Simulation summary

Q: What does DD-PBE0 on HSE06 geometries give for V<sub>In</sub> in c-In<sub>2</sub>O<sub>3</sub> (charge -2, spin 1/2, on the In site with 6 O at a mean 2.19 Å, about C1 symmetry, nucleus: In with 6 O at 2.11 to 2.24 Å, 2.23 Å from the atom with the most spin) (remark: this charge is never the stable one; the isotropic part lacks core polarization)?
A: The Fermi contact hyperfine parameter a of ¹¹⁵In is -140 MHz and the axial component of the ¹¹⁵In hyperfine tensor, (A∥ − a<sub>iso</sub>)/2 is 0.60 MHz.

Task: estimate the PBEsol on HSE06 geometries result for Mn<sub>Ga</sub> in InGaZnO<sub>4</sub> [P2/m] (Ga and Zn ordered in rows, charge 0, spin 2, about Cs symmetry, nucleus: In with 6 O at 2.14 to 2.25 Å, 3.63 Å from the atom with the most spin, mean of 2 alike) (remark: the isotropic part lacks core polarization).
Answer: Fermi contact hyperfine parameter a of ¹¹⁵In 16.8 MHz and axial component of the ¹¹⁵In hyperfine tensor, (A∥ − a<sub>iso</sub>)/2 0.93 MHz